{"compound": "aqueous reaction between the HF2⁻ anion and SiH(SiH3)2-H (a cluster analogue of silicon) that breaks the Si–H bond", "system": "no further explicit waters, etchant at 1 mol/L, associative path", "method": "r²SCAN-D4/SMD//B3LYP-D4", "remark": "this method missed its lab check; with so few waters the separated reactants lie too high, so the etchant seems too reactive", "complexation free energy at 25 °C (reactant complex minus separated reactants) [kJ mol⁻¹]": 23.0, "ΔG of TS1 for Si-F bond formation at 25 °C with respect to the separate reactants [kJ mol⁻¹]": 78.9, "ΔG(INT) vs. separated reactants (adduct, 25 °C) [kJ mol⁻¹]": 44.2, "G_rel of the second TS (Si–H bond rupture with H transfer, 25 °C, zero at the isolated reactants) [kJ mol⁻¹]": 54.6, "product-complex free energy at 25 °C, referenced to the free reactants [kJ mol⁻¹]": -55.3}
{"compound": "oxidation of the In–N bond in the InN cluster model InCl2(H2O)-NH2 by Br2 in aqueous solution", "system": "3 further explicit waters, etchant at 1 mol/L", "method": "ωB97M-V/C-PCM//B3LYP-D4", "remark": "this method missed its lab check; includes the metal's uptake of water; the metal may hold too few waters", "complexation free energy at 25 °C (reactant complex minus separated reactants) [kJ mol⁻¹]": 6.3, "product-complex free energy at 25 °C, referenced to the free reactants [kJ mol⁻¹]": -38.2}
{"compound": "aqueous cleavage of the Si-Si bond of Si(AsH2)(SiH3)(OH)-SiH3 (a cluster model of silicon with arsenic) by F⁻", "system": "3 further explicit waters, etchant at 1 mol/L, associative path", "method": "ωB97M-V/C-PCM//B3LYP-D4", "remark": "this method missed its lab check", "complexation free energy at 25 °C (reactant complex minus separated reactants) [kJ mol⁻¹]": 24.1, "ΔG of TS1 for Si-F bond formation at 25 °C with respect to the separate reactants [kJ mol⁻¹]": 33.2, "ΔG(INT) vs. separated reactants (adduct, 25 °C) [kJ mol⁻¹]": 17.1, "free-energy change at 25 °C on going from the separated reactants to the second transition state (in which Si–Si breaks and H is transferred) [kJ mol⁻¹]": 57.8, "product-complex free energy at 25 °C, referenced to the free reactants [kJ mol⁻¹]": -65.1}
{"compound": "aqueous Ga(OH)2(H2O)-PH2 + HF reaction (Ga–P cleavage, GaP cluster model)", "system": "1 further explicit water, etchant at 1 mol/L, a path on which the metal first binds the new group", "method": "ωB97M-V/C-PCM//B3LYP-D4", "remark": "this method missed its lab check; includes the metal's uptake of water; the metal may hold too few waters", "complexation free energy at 25 °C (reactant complex minus separated reactants) [kJ mol⁻¹]": -9.0, "relative Gibbs free energy of TS1 (Ga-F bond forming and 2 H transfers, 25 °C, separated reactants set to zero) [kJ mol⁻¹]": 21.7, "free energy of intermediate 1 (bond not yet cleaved, new ligand other than water bound to the metal) at 25 °C with respect to the separated reactants [kJ mol⁻¹]": -35.0, "free energy of the second transition state (3 hydrogen transfers) with respect to the isolated reactants at 25 °C [kJ mol⁻¹]": 37.5, "relative Gibbs energy ΔG of INT2 (bond uncleaved, incoming non-water group bound to the metal, 25 °C, separated reactants as zero) [kJ mol⁻¹]": -3.3, "product-complex free energy at 25 °C, referenced to the free reactants [kJ mol⁻¹]": -27.0}
{"compound": "aqueous Si–C hydrolysis by H2O in SiC or SiCO modeled as a Si(OH)3-CH2SiH3 cluster", "system": "1 further explicit water, in pure water, direct path with no adduct", "method": "r²SCAN-D4/SMD//B3LYP-D4", "remark": "this method missed its lab check", "complexation free energy at 25 °C (reactant complex minus separated reactants) [kJ mol⁻¹]": 8.4, "Gibbs energy of the transition state relative to the separated reactants (Si-O forms, Si-C breaks and H transfer, 25 °C) [kJ/mol]": 179.5, "product-complex free energy at 25 °C, referenced to the free reactants [kJ mol⁻¹]": -66.8}
{"compound": "Si–Si bond scission in SiH2(OH)-Si(SiH3)(GeH3)2 (SiGe cluster model) by aqueous F⁻", "system": "3 further explicit waters, etchant at 1 mol/L, associative path", "method": "ωB97M-V/C-PCM//B3LYP-D4", "remark": "this method missed its lab check", "complexation free energy at 25 °C (reactant complex minus separated reactants) [kJ mol⁻¹]": 24.2, "ΔG of TS1 for Si-F bond formation at 25 °C with respect to the separate reactants [kJ mol⁻¹]": 38.7, "relative free energy ΔG of the adduct IM1 at 25 °C (separated reactants taken as zero) [kJ mol⁻¹]": 26.3, "G(TS2) − G(separated reactants) for the Si–Si bond-breaking step at 25 °C [kJ mol⁻¹]": 36.2, "ΔG(IM2) relative to isolated reactants (bond cleaved, new group on central atom, T = 25 °C) [kJ mol⁻¹]": 0.2, "Gibbs free energy of TS3 (H transfer) relative to the separated reactants at 25 °C [kJ mol⁻¹]": 17.0}
{"compound": "aqueous cleavage of the Ge-S bond of Ge(OH)3-SGeH3 (a cluster model of sulfur-passivated germanium) by HF2⁻", "system": "3 further explicit waters, etchant at 1 mol/L, associative path", "method": "ωB97M-V/C-PCM//B3LYP-D4", "remark": "this method missed its lab check", "complexation free energy at 25 °C (reactant complex minus separated reactants) [kJ mol⁻¹]": 3.9, "ΔG of TS1 for Ge-F bond formation at 25 °C with respect to the separate reactants [kJ mol⁻¹]": 34.3, "ΔG(INT) vs. separated reactants (adduct, 25 °C) [kJ mol⁻¹]": 14.1, "Gibbs energy at 25 °C of the second transition state, where the germanium–sulfur bond breaks, referenced to infinitely separated reactants [kJ mol⁻¹]": 49.8, "product-complex free energy at 25 °C, referenced to the free reactants [kJ mol⁻¹]": 2.2}
{"compound": "Ge–O bond cleavage in GeH(GeH3)2–OH (germanium cluster model) by HCl in aqueous solution", "system": "3 further explicit waters, etchant at 1 mol/L, its parts already together, associative path", "method": "ωB97M-V/SMD//B3LYP-D4", "remark": "this method missed its lab check", "complexation free energy at 25 °C (reactant complex minus separated reactants) [kJ mol⁻¹]": 5.1, "relative Gibbs free energy of TS1 (Ge-Cl bond forming and 2 H transfers, 25 °C, separated reactants set to zero) [kJ mol⁻¹]": 19.6, "ΔG(INT) vs. separated reactants (adduct, 25 °C) [kJ mol⁻¹]": -12.0, "product-complex free energy at 25 °C, referenced to the free reactants [kJ mol⁻¹]": -11.8}